Q: What does one-shot HSE06 on r²SCAN+rVV10 orbitals and geometries give for a freestanding (100)-oriented ZrO$_2$ thin film 6 cation layers thick, cut from the ferroelectric orthorhombic Pca2_1 phase (polar axis c, 1×2 cell, bare, doped with 1 Ca for Zr and 1 O vacancy per 51 Å² cell, dopants in the middle layers) (remark: not checked against measurements; the doped film is only metastable; includes a rearrangement of a face)?
A: The dopant solution energy per Ca atom, rock-salt CaO consumed and monoclinic ZrO$_2$ released is 0.961 eV per Ca.